[r2SCAN meta-GGA] SrCaNi8Sn4 in #97, biaxially strained by +2.4% in the (110) plane, cell otherwise fixed: avg. NN distance r_NN = 2.620 angstrom, minimum first-shell distance around Ca = 3.075 angstrom, d_max from Ca to its first coordination shell = 3.146 angstrom
[r2SCAN meta-GGA] TaVMo in #74, [010], [001] shear strain component = +3.6%: avg. NN distance r_NN = 2.681 angstrom, minimum first-shell distance around Mo = 2.531 angstrom, d_max from Mo to its first coordination shell = 2.596 angstrom
[r2SCAN meta-GGA] Cd5S2Se3 in #139, -3.6% axial strain along [001] at fixed cross-section: avg. NN distance r_NN = 2.658 angstrom, minimum first-shell distance around Cd = 2.584 angstrom, d_max from Cd to its first coordination shell = 2.805 angstrom
[DFT (PBEsol)] RuCoCuAl in #99, [001], [110] shear strain component = +4.5%: avg. NN distance r_NN = 2.422 angstrom, minimum first-shell distance around Cu = 2.390 angstrom, d_max from Cu to its first coordination shell = 3.005 angstrom
[r2SCAN meta-GGA] In5N2As2Sb in #160, +2% axial strain along [0001] at fixed cross-section: avg. NN distance r_NN = 2.394 angstrom, minimum first-shell distance around Sb = 2.773 angstrom, d_max from Sb to its first coordination shell = 2.887 angstrom
[r2SCAN meta-GGA] Sc2SbSe in #166, at the lattice parameters of Sc2SbTe: avg. NN distance r_NN = 2.934 angstrom, average of the 6 shortest interatomic distances from the Se site = 2.919 angstrom
[DFT (PBEsol)] CeAuOS in #67, [010], [001] shear strain component = +3.6%: avg. NN distance r_NN = 2.370 angstrom, minimum first-shell distance around Au = 2.418 angstrom, d_max from Au to its first coordination shell = 2.418 angstrom
[r2SCAN meta-GGA] ZrAu3 in #59, biaxially strained by +3% in the (010) plane, cell otherwise fixed: avg. NN distance r_NN = 2.924 angstrom, minimum first-shell distance around Au = 2.918 angstrom, d_max from Au to its first coordination shell = 3.102 angstrom
[DFT (PBEsol)] Gd2CN2O2 in #164, biaxially strained by +1.5% in the (0001) plane, cell otherwise fixed: avg. NN distance r_NN = 1.834 angstrom, minimum first-shell distance around C = 1.236 angstrom, d_max from C to its first coordination shell = 1.236 angstrom
[r2SCAN meta-GGA] CdZn3O4 in #166, biaxially strained by +2% in the (0001) plane, cell otherwise fixed: avg. NN distance r_NN = 2.202 angstrom, minimum first-shell distance around Cd = 2.354 angstrom, d_max from Cd to its first coordination shell = 2.354 angstrom
[r2SCAN meta-GGA] GaB4P5 in #160, biaxially strained by -1.5% in the (0001) plane, cell otherwise fixed: avg. NN distance r_NN = 1.984 angstrom, minimum first-shell distance around P = 1.949 angstrom, d_max from P to its first coordination shell = 1.992 angstrom
[DFT (PBEsol)] MnCoGe in P63/mmc, -2.25% uniaxial strain along [11-20], other dimensions held: avg. NN distance r_NN = 2.363 angstrom, minimum first-shell distance around Co = 2.289 angstrom, d_max from Co to its first coordination shell = 2.640 angstrom